First-principles data

reaction Ru(CH2CHCHCH2)(PhEt)* + O* → Ru(CH2CHCCH2)(PhEt)* + OH* on Ru(10-15) precovered with 5.9 O per nm², 1.69 nm² cell, PhEt: ethylbenzene
functional: RPBE//rev-vdW-DF2
remark: the layer rearranges into a higher form than its reference, and a lower one may exist; the search may have missed a lower arrangement of the layer; the clean surface's cell may differ in width
energy of the transition state less that on the clean surface, both relative to the gas: 2.15 eV

the reaction NiCl2* → NiCl* + Cl* on Si-terminated NiSi2(111) precovered with 15.6 Ni per nm², 1.15 nm² cell
functional: RPBE//rev-vdW-DF2
remark: the clean surface's value is doubtful
energy of the transition state less that on the clean surface, both relative to the gas: 0.13 eV

Si2Cl6* → SiCl2SiCl3* + Cl* on Co/Si-terminated CoSi(100) with 1.9 (EtCp) per nm² already adsorbed, surface cell area 1.56 nm²
functional: r2SCAN+rVV10//rev-vdW-DF2
remark: the same calculation in rev-vdW-DF2 missed its lab check on clean surfaces' barriers; the slab's lower magnetic state isn't used; the clean surface's cell may differ in width
energy of the transition state less that on the clean surface, both relative to the gas: 0.31 eV

SiH3CH3(ads) → SiH2CH3(ads) + H(ads) over Si-precovered (14.4 per nm²) Ru/Si-terminated RuSi(110) of the CsCl type, surface cell area 0.97 nm²
functional: optB88-vdW//rev-vdW-DF2
remark: the same calculation in rev-vdW-DF2 missed its lab check on clean surfaces' barriers; it binds differently on the clean surface
energy of the transition state less that on the clean surface, both relative to the gas: 1.56 eV

dissociation step *(CH3)2NNH2 → *N(CH3)2 + *NH2 on Cl/Ir(111) with 7.8 Cl atoms per nm² already on the surface, surface cell area 1.03 nm²
functional: RPBE//rev-vdW-DF2
remark: the barrier may be too high, as the path starts above the reactants' lowest state; the saddle has no imaginary mode on a rigid slab; the layer rearranges into a higher form than its reference, and a lower one may exist; the search may have missed a lower arrangement of the layer
energy of the transition state less that on the clean surface, both relative to the gas: 2.50 eV

reaction AlI3* → AlI2* + I* on Al-terminated γ-TiAl(110) precovered with 8.8 Cl per nm², surface cell area 1.37 nm²
functional: r2SCAN+rVV10//rev-vdW-DF2
remark: the same calculation in rev-vdW-DF2 missed its lab check on clean surfaces' barriers; the layer has a lower arrangement that the search missed; the surface itself rearranges; the layer rearranges into a higher form than its reference, and a lower one may exist; the search may have missed a lower arrangement of the layer; may include a further rebuilding of the surface; the layer is metastable; the slab's lower magnetic state isn't used; the clean surface's value is doubtful; it binds differently on the clean surface
energy of the transition state less that on the clean surface, both relative to the gas: 1.53 eV

dissociation step *SiH(CH3)3 → *SiH(CH3)2 + *CH3 on F/Mo(110) with 10.7 F atoms per nm² already on the surface, surface cell area 1.12 nm²
functional: r2SCAN+rVV10//rev-vdW-DF2
remark: the same calculation in rev-vdW-DF2 missed its lab check on clean surfaces' barriers; the layer has a lower arrangement that the search missed; the layer rearranges into a higher form than its reference, and a lower one may exist; only an estimate, as no saddle converged; the clean surface's value is doubtful
energy of the transition state less that on the clean surface, both relative to the gas: 0.01 eV

the reaction Rh(acac)(cod)* → Rh(acac)* + cod* on Rh(111) precovered with 11.4 Al per nm², 1.57 nm² cell, acac: acetylacetonate, cod: 1,5-cyclooctadiene
functional: optB88-vdW//rev-vdW-DF2
remark: the same calculation in rev-vdW-DF2 missed its lab check on clean surfaces' barriers; the layer has a lower arrangement that the search missed; the barrier may be far too high, as the path may not begin at the reactant's lowest pose; the saddle has no imaginary mode on a rigid slab; the surface itself rearranges; the search may have missed a lower arrangement of the layer; the clean surface's value is doubtful; it binds differently on the clean surface
energy of the transition state less that on the clean surface, both relative to the gas: -2.15 eV

surface reaction Al(CH3)2Cl(ads) → Al(CH3)Cl(ads) + CH3(ads) on Al/Sc-terminated Al3Sc(111) with preadsorbed Sc at a coverage of 10.3 nm⁻², surface cell area 1.16 nm²
functional: r2SCAN+rVV10//rev-vdW-DF2
remark: the same calculation in rev-vdW-DF2 missed its lab check on clean surfaces' barriers; the barrier may be too high, as the path starts above the reactants' lowest state; may include the slab's own magnetism; the clean surface's value is doubtful
energy of the transition state less that on the clean surface, both relative to the gas: -1.38 eV

reaction Co(iPr-amd)2* → Co(CH3CH(CH3)NC(CH2)NCH(CH3)CH3)(iPr-amd)* + H* on Si-terminated CoSi2(111) precovered with 0.7 iPr-amd per nm², 1.49 nm² cell, iPr-amd: N,N'-diisopropylacetamidinate
functional: rev-vdW-DF2
remark: this method missed its lab check on clean surfaces' barriers; the barrier may be far too high, as the path may not begin at the reactant's lowest pose; the clean surface was searched harder than the layer; it binds differently on the clean surface
energy of the transition state less that on the clean surface, both relative to the gas: 1.76 eV

AlH(CH3)2* → Al(CH3)2* + H* on the Al-terminated Al3Ta(110) surface with 8.6 CH3/nm² preadsorbed, surface cell area 1.4 nm²
functional: optB88-vdW//rev-vdW-DF2
remark: the same calculation in rev-vdW-DF2 missed its lab check on clean surfaces' barriers; the layer has a lower arrangement that the search missed; the layer rearranges into a higher form than its reference, and a lower one may exist; it binds differently on the clean surface
energy of the transition state less that on the clean surface, both relative to the gas: 2.24 eV

reaction Cu(acac)2* → Cu(CH3C(O)CHC(CH2)O)(acac)* + H* on Al-terminated θ-CuAl2(001) precovered with 16.4 H per nm², 1.83 nm² cell, acac: acetylacetonate
functional: RPBE//rev-vdW-DF2
remark: the barrier may be too high, as the path starts above the reactants' lowest state; the surface itself rearranges; the layer rearranges into a higher form than its reference, and a lower one may exist; may include a further rebuilding of the surface; the clean surface was searched harder than the layer; it binds differently on the clean surface
energy of the transition state less that on the clean surface, both relative to the gas: 2.24 eV